First-principles data

* Pb2SnSSe2 in P-3m1, -2% biaxial strain in the (10-10) plane: BEEF-vdW lowest optical phonon frequency at Γ (imaginary shown as negative) -38.83 cm⁻¹
* HgMg3S3Se in R3m: DFT-r2SCAN mean atomic volume 24.4 Å³ per atom
* Mg2Pt6C in Fm-3m, on the lattice of Mg2Rh6C: DFT-PBEsol computed Eg 0.00 eV
* Rb2CaThTe4 (rubidium calcium thorium telluride) in P2/m: DFT-r2SCAN ΔHf -1.60 eV/atom
* BaSiTe3 in P-1: DFT-r2SCAN ΔHf -0.89 eV/atom
* YRh2NiB (yttrium rhodium nickel boride) in P4/mmm, -2% uniaxial strain along [100]: PET-MAD-S 1.6 (machine-learned potential) ΔE vs. the undeformed cell 4.363 meV/atom, uniaxial tensile stress (negative in compression) -5.140 GPa
* 15R-silicon carbide in R3m, +0.8% uniaxial strain along [11-20]: non-SCC DFTB (tight binding) (remark: without LO-TO splitting) top zone-centre optical mode 797 cm⁻¹ [expt.: unstrained SiC (15R, R3m): highest zone-centre phonon 965 cm⁻¹ (Raman)]
* Fe2CoPt2Ni in P4mm: DFT-HSE06 (remark: doubtful: the cell isn't fully relaxed) mean atomic volume 13.4 Å³ per atom